Calculated properties

When the product complex for the gas-phase protonolysis reaction MoHCl<sub>3</sub> + H<sub>2</sub> → MoH<sub>2</sub>Cl<sub>2</sub> + HCl (in the S = 1 spin state) is calculated with ωB97X-D3(BJ), the r_Mo–Cl (bond cleaved in the reaction) is 2.66 Å, the Mayer bond index of the Mo-Cl bond that the reaction cleaves is 0.35, the scissile H–H bond distance is 3.46 Å, the MBO(H–H), bond broken by the reaction is 0.00, the distance between the Mo and H atoms that become bonded in the reaction is 1.67 Å and the MBO(Mo–H) for the bond formed during the reaction is 0.98.
When the transition state for the gas-phase protolysis reaction MoOCl<sub>4</sub> + PH<sub>3</sub> → MoO(PH<sub>2</sub>)Cl<sub>3</sub> + HCl (on the singlet potential energy surface) is calculated with ωB97X-D3(BJ), the d(Mo–Cl) of the breaking bond is 2.78 Å, the MBO of the breaking Mo–Cl bond is 0.49, the d(H–P) of the breaking bond is 1.64 Å, the MBO of the breaking H–P bond is 0.51, the Mo···P separation in the nascent bond is 2.51 Å and the Mayer bond order of the forming Mo-P bond is 0.86.
When the product complex (PC) for the ligand exchange MoH<sub>2</sub>Cl<sub>2</sub>(g) + AlH<sub>3</sub>(g) → MoH<sub>3</sub>Cl(g) + AlH<sub>2</sub>Cl(g) (in the S = 1 spin state) is calculated with ωB97X-D3(BJ), the r_Mo–Cl (bond cleaved in the reaction) is 4.08 Å, the Mayer bond index of the Mo-Cl bond that the reaction cleaves is 0.03, the r_Al–H (bond cleaved in the reaction) is 2.16 Å, the Mayer bond index of the Al-H bond that the reaction cleaves is 0.13, the distance between the Mo and H atoms that become bonded in the reaction is 1.66 Å and the MBO(Mo–H) for the bond formed during the reaction is 0.80.